First-principles data

| Crystal | Symmetry | Theory | Remark | Result |
|---|---|---|---|---|
| Sr<sub>3</sub>CaSn<sub>2</sub>O<sub>8</sub> | Pm | MACE-MPA-0 (machine-learned potential) | - | formation energy from the elements -2.5 eV per atom |
| NaH<sub>4</sub>WNS<sub>4</sub> | I-4 | PET-MAD-S 1.6+D3(BJ) (machine-learned potential) | without LO-TO splitting | ω<sub>max</sub>(Γ) 3242 cm⁻¹ |